- B2PbTe4 (I422): PET-OMat-S (machine-learned potential) cell volume per atom 28.3 A^3/atom
- InNiY (P-62m): r2SCAN ΔHf -0.57 eV/atom
- Co2NiSn (P4/mmm): r2SCAN (remark: doubtful: it relaxed to a cell whose proportions differ from the given one's by over 8%) magnetic moment 0.82 μ_B/atom
- C5NbSi3Ta (P3m1), uniaxial strain ε = +2% along [1-100]: r2SCAN a-axis lattice constant 3.231 Å, lattice constant c 13.51 Å, density ρ 5.755 g/cm3, average nearest-neighbor distance 1.941 Å, shortest C–neighbor distance in the first coordination shell 1.894 Å, longest C–neighbour distance in the first coordination sphere 2.146 Å
- BaRuO3 (P63mc), -1.5% biaxial strain in the (10-10) plane: r2SCAN lattice constant c 4.999 Å, density ρ 6.684 g/cm3, average nearest-neighbor distance 2.161 Å, shortest O–neighbor distance in the first coordination shell 1.989 Å, longest O–neighbour distance in the first coordination sphere 2.006 Å, out-of-plane strain normal to (10-10) 0.823 %
- MnNa2Se4Sn (I-4): LDA largest local magnetic moment (spin contribution) 4.178 μB
- CdGa2La3Rh2 (Amm2): PBEsol bulk modulus B0 72 GPa
- Mn2SSe2 (R-3m): r2SCAN-L electronic DOS in a window of about ±0.2 eV centered on the Fermi energy 0.430 states/eV per atom, spin polarization near the Fermi level 38.62 %, largest local magnetic moment (spin contribution) 3.777 μB
- C6H6INO (P21), under 0.5 GPa pressure: r2SCAN+rVV10+SOC (remark: doubtful) electron effective mass 4.16 m_e
- Mg2Hg3ZnS6 (P3m1), at 2 GPa: HSE06 calculated lowest direct bandgap 1.551 eV, hole effective mass (harmonic mean over directions) 0.447 m_e
- H2KO4P (Fdd2): PBEsol calculated lowest direct bandgap 5.717 eV [measured: H2KO4P (I-42d): band gap 6.95 eV (298 K)]
- In2SnTe (I-42d): HSE06 calculated lowest direct bandgap 0.250 eV